crystal & symmetry & case & method & result \\
\hline
W3Au5 & Im-3m & - & optB88-vdW & enthalpy of formation 0.7 eV per atom \\
cubic CdF$_{2}$(111) surface & - & 9.5-Å-thick slab & DFT-PBE & surface energy σ 0.3 J/m² \\